| Crystal | Space group | Method | Result |
|---|---|---|---|
| cubic SnAgPd2 | Fm-3m, #225 | LAK | formation energy -0.30 eV per atom |
| YNi4Sn6 | I-42m | GGA-PBEsol | calculated band-gap energy 0.00 eV |